Calculated properties

We ran RPBE//rev-vdW-DF2 on Ta(CH<sub>3</sub>O)<sub>2</sub>(NH<sub>2</sub>)* + H* → Ta(CH<sub>3</sub>O)(NH<sub>2</sub>)* + CH<sub>3</sub>OH* on the N-terminated ε-TaN(10-11) surface (remark: probably too high; only an estimate, as no saddle converged) and found that its activation barrier from the separately adsorbed reactants is 1.57 eV.
We ran rev-vdW-DF2 on the reaction Ru(cymene)(chd)* + O* → Ru(cymene)* + cyclo[CH(O)CH2CH2CHCHCH]* on Ru(10-15) (chd: 1,3-cyclohexadiene, cymene: p-cymene) (remark: this method missed its lab check; an adsorbate's ring lies on the surface, and has nearly left its metal; the barrier may be far too high, as the path may not begin at the reactant's lowest pose; only an estimate, as no saddle converged) and found that its activation barrier from the separately adsorbed reactants is 1.60 eV.
When CoH(PF<sub>3</sub>)<sub>4</sub>_ads + H_ads → Co(PF<sub>3</sub>)<sub>4</sub>_ads + H<sub>2</sub>_ads on mixed Co/Si-terminated CoSi(100) pre-covered with 10.2 H per nm² (surface cell area 1.56 nm²) is calculated with r²SCAN+rVV10//rev-vdW-DF2 (remark: the same calculation in rev-vdW-DF2 missed its lab check on clean surfaces' barriers; the slab's lower magnetic state isn't used), the activation barrier from the separately adsorbed reactants is 0.67 eV.
When the reaction ZrCp2Cl2* + AlI3* → ZrCp2Cl* + AlClI3* on Al-terminated D023-ZrAl3(110) is calculated with r²SCAN+rVV10//rev-vdW-DF2 (remark: the same calculation in rev-vdW-DF2 missed its lab check; a lower minimum lies just before the saddle; only an estimate, as no saddle converged; further bonds break past the saddle; the top lies below the separated reactants or products), the activation barrier from the separately adsorbed reactants is 0.39 eV.
We ran RPBE//rev-vdW-DF2 on the reaction Cu(hfac)(vtms)* + O* → Cu(vtms)* + CF3C(O)2CHC(CF3)O* on Cu(111) (hfac: hexafluoroacetylacetonate, vtms: vinyltrimethylsilane, SiC5H12) (remark: only an estimate, as no saddle converged) and found that its activation barrier from the separately adsorbed reactants is 1.20 eV.
We ran optB88-vdW//rev-vdW-DF2 on the reaction NH3* + F* → NH2* + HF* on Mo/Si-terminated tetragonal MoSi2(110) (remark: the same calculation in rev-vdW-DF2 missed its lab check) and found that its activation barrier from the separately adsorbed reactants is 1.30 eV.
We ran optB88-vdW//rev-vdW-DF2 on the elementary step cyclo[CCHCHCH(O)CHCH]* + O* -> cyclo[CCCHCH(O)CHCH]* + OH* on the Ir(100) surface (remark: the same calculation in rev-vdW-DF2 missed its lab check; the barrier may be too low, as DFT didn't follow the whole path) and found that its activation barrier from the separately adsorbed reactants is 1.34 eV.
When Ni(CH<sub>2</sub>CHCH<sub>2</sub>)<sub>2</sub>_ads + H_ads → Ni(CH<sub>2</sub>CHCH<sub>2</sub>)_ads + CH<sub>3</sub>CHCH<sub>2</sub>_ads on mixed Ni/Si-terminated NiSi(111) pre-covered with 2.6 H per nm² (surface cell area 1.16 nm²) is calculated with r²SCAN+rVV10//rev-vdW-DF2 (remark: the same calculation in rev-vdW-DF2 missed its lab check on clean surfaces' barriers; the layer rearranges into a higher form than its reference, and a lower one may exist), the activation barrier from the separately adsorbed reactants is 0.70 eV and the energy of the transition state less that on the clean surface, both relative to the gas is 0.35 eV.
When the reaction MoF5* + Si* → MoF4* + SiF* on Mo(110) precovered with 10.7 Si per nm² (1.12 nm² cell) is calculated with optB88-vdW//rev-vdW-DF2 (remark: the same calculation in rev-vdW-DF2 missed its lab check on clean surfaces' barriers; a ligand has nearly left the adsorbed molecule; an adsorbed state may be short-lived; the surface itself rearranges; the path may rise further; only an estimate, as no saddle converged), the activation barrier from the separately adsorbed reactants is 1.13 eV.
We ran r²SCAN+rVV10//rev-vdW-DF2 on the reaction of adsorbed HfBr<sub>4</sub> with adsorbed SiCl<sub>3</sub> to adsorbed HfBr<sub>3</sub> and adsorbed SiBrCl<sub>3</sub> on Si-terminated HfSi(210) (axes b < c < a) (remark: the same calculation in rev-vdW-DF2 missed its lab check; only an estimate, as no saddle converged; the top lies below the separated reactants or products) and found that its activation barrier from the separately adsorbed reactants is 1.93 eV.
When the reaction of adsorbed Ti(CH<sub>3</sub>)Cl<sub>3</sub> with adsorbed H to form adsorbed TiCl<sub>3</sub> and adsorbed CH<sub>4</sub> on the Al-terminated (110) facet of Al<sub>3</sub>Ti is calculated with r²SCAN+rVV10//rev-vdW-DF2 (remark: the same calculation in rev-vdW-DF2 missed its lab check; the barrier may be far too high, as the path may not begin at the reactant's lowest pose), the activation barrier from the separately adsorbed reactants is 0.99 eV.
When the reaction Ni(CH2CHCH2)2* + H* → Ni(CH2CHCH2)* + CH3CHCH2* on Ni-terminated δ-Ni2Si(100) (axes b < a < c) precovered with 7.6 H per nm² (surface cell area 1.05 nm²) is calculated with optB88-vdW//rev-vdW-DF2 (remark: the same calculation in rev-vdW-DF2 missed its lab check on clean surfaces' barriers; the layer rearranges into a higher form than its reference, and a lower one may exist), the activation barrier from the separately adsorbed reactants is 0.77 eV.
When the surface step AlCl3* + CuI* → AlCl3I* + Cu* on the Al/Cu-terminated (001) surface of η2-CuAl, indexed with b < c < a is calculated with r²SCAN+rVV10//rev-vdW-DF2 (remark: the same calculation in rev-vdW-DF2 missed its lab check; the barrier may be too low, as DFT didn't follow the whole path), the activation barrier from the separately adsorbed reactants is 1.75 eV.
We ran optB88-vdW//rev-vdW-DF2 on the elementary step NH<sub>3</sub>* + O* ⟶ NH<sub>2</sub>* + OH* on O-precovered Rh(111) at 11.9 O per nm² (surface cell area 1.01 nm²) (remark: the same calculation in rev-vdW-DF2 missed its lab check on clean surfaces' barriers) and found that its activation barrier from the separately adsorbed reactants is 1.68 eV, its reverse activation barrier from the separately adsorbed products is 0.76 eV and its energy of the transition state less that on the clean surface, both relative to the gas is 1.61 eV.
When the reaction Ni(CH2CHCH2)(Cp)* + H* → Ni(CH2CHCH2)* + CpH* on Al/Ni-terminated NiAl(110) precovered with 10.7 H per nm² (surface cell area 0.94 nm²) is calculated with r²SCAN+rVV10//rev-vdW-DF2 (remark: the same calculation in rev-vdW-DF2 missed its lab check on clean surfaces' barriers; the layer rearranges into a higher form than its reference, and a lower one may exist; the path may rise further; only an estimate, as no saddle converged), the activation barrier from the separately adsorbed reactants is 1.33 eV.
We ran r²SCAN+rVV10//rev-vdW-DF2 on the reaction Pt(CH2CHCH2)* + O* → Pt(CH2CHCH)* + OH* on Pt(111) (remark: the same calculation in rev-vdW-DF2 missed its lab check) and found that its activation barrier from the separately adsorbed reactants is 1.54 eV.